Computed values

With HSE06 ΔSCF on r2SCAN geometries, we obtain for a Ga atom (with a share of the trapped electrons; neighbours O at 1.89, 1.89 and 1.91 Å; nearest metal In at 2.73 Å; 1.66 Å from the defect) at an O vacancy (charge 0; the missing O was bonded to 2 In and 1 Ga; nearest metals In at 1.5 Å, Ga at 1.7 Å, In at 2.5 Å, Zn at 3.2 Å and In at 3.5 Å) in amorphous InGaZnO4 of low density (5.53 g/cm³) (remark: not checked against measurements; a learned potential made the glass) a Ga 2p core-level shift (CLS) from the mean Ga binding energy in the pristine film of -0.33 eV.